Calculated properties

B2 ScCu (space group Pm-3m)
functional: r2SCAN
net magnetic moment: 0.0 μB per atom

Ra2AcSbO6 (space group Fm-3m)
functional: r2SCAN
volume: 17 Å³ per atom

Be3CuFe2 (space group C2/m)
functional: r2SCAN
calculated band gap: 0.0 eV

antiperovskite AlCSm3
functional: PBEsol with Hubbard-I f levels
calculated gap in the Hubbard-I limit, where it is zero or a 4f level sets it: 0.0 eV

AlCrO6Y2 (space group P2_1/c)
functional: r2SCAN+U
remark: the magnetic order is undecided
largest atomic moment: 2.40 μB
magnetisation: 0.33 T
lead of parallel spins over the best other order: 0.0 meV per magnetic atom

Mg2RuY2 (space group I4/mmm)
functional: PBE
formation energy: -0.2 eV per atom

O6Os2Y (space group P2_1/m)
functional: r2SCAN
calculated band gap: 0.0 eV

CdIn2Se4 (space group I-42m)
functional: r2SCAN
electronic permittivity: 6.81

NaBeAs (space group Pnma)
functional: HSEsol
calculated least direct gap: 2.16 eV
density: 3.74 g/cm³
observed: NaBeAs (Ni2In type, P63/mmc): density = 3.16 g/cm³ (directly measured density)

Al3Dy3IrSi2 (space group P-62m)
functional: PBE
density: 7.77 g/cm³
energy above competing phases: -35 meV/atom
states at Fermi level: 0.25 per eV per atom

BeCFLiO3 (space group R3)
functional: DD-r2SCANH
calculated band gap: 11.6 eV

PdVF7 (space group P-1)
functional: r2SCAN+U
density: 4.13 g/cm³
energy above competing phases: 60 meV/atom

AgF6KPd (space group P312)
functional: r2SCAN+rVV10
bulk modulus: 29 GPa
shear modulus: 9 GPa
Young's modulus: 25 GPa

Br3Gd8O8 (space group C2/m)
functional: r2SCAN+rVV10
largest atomic moment: 6.94 μB
lead of parallel spins over the best other order: -3 meV per magnetic atom

AuBiYb (space group F-43m), nonmagnetic calculation
functional: r2SCAN
calculated band gap: 0.0 eV

O7P2V (space group Ama2)
functional: PBE
density: 3.58 g/cm³
energy above competing phases: 253 meV/atom
cohesive energy: 5.37 eV/atom

BeCsLiO2 (space group Pbcm)
functional: r2SCAN+rVV10
density: 3.82 g/cm³
energy above competing phases: 58 meV/atom
cohesive energy: 4.57 eV/atom

AsGe3KSe5 (space group P1)
functional: HSE06
calculated band gap: 1.8 eV

BeF4H3KO (space group P3)
functional: HSE06
calculated band gap: 8.5 eV

BaCo2O4 (space group Ima2)
functional: r2SCAN+U
net magnetic moment: 0.0 μB per atom

orthorhombic MgN2Si (space group Pna2_1)
functional: r2SCAN
calculated gap's slope with the logarithm of the volume: -9.45 eV
gap's slope with pressure: 50.7 meV per GPa
calculated least direct gap's slope with the logarithm of the volume: -9.88 eV

Li3NNi (space group Pm-3m)
functional: PBEsol
remark: the magnetic order is undecided
net magnetic moment: 0.0 μB per atom

HP2Rb3Zn (space group Cm)
functional: r2SCAN
density: 2.49 g/cm³
cohesive energy: 2.23 eV/atom

Cu2Mo2Ti3Zr5 (space group P4/mmm)
functional: r2SCAN
remark: the magnetic order is undecided
net magnetic moment: 0.0 μB per atom

FeGdO3 perovskite
functional: r2SCAN
net magnetic moment: 0.0 μB per atom
observed: saturation moment per atom = 0.0098 μB (orthoferrite, in a saturating field, weak ferromagnetic moment of canted antiferromagnet)

Pd5TlAs (space group P4/mmm)
functional: r2SCAN
shear modulus: 53 GPa
Young's modulus: 142 GPa

CsSe6Sn2Tl (space group P1)
functional: HSEsol
formation energy: -0.6 eV per atom

AgPO3 (space group R3)
functional: PBE
calculated band gap: 3.6 eV

SmSn2Zn (space group P4/nmm)
functional: the free ion's multiplets
free f ion's effective moment at 300 K: 1.6 μB

LiRu2Si2 (space group I4/mmm)
functional: r2SCAN
formation energy: -0.4 eV per atom

Ge2I6Zn (space group Pm)
functional: r2SCAN+D4
formation energy: -0.4 eV per atom

Ba4Co3O7 (space group I-43m)
functional: r2SCAN+U
density: 5.86 g/cm³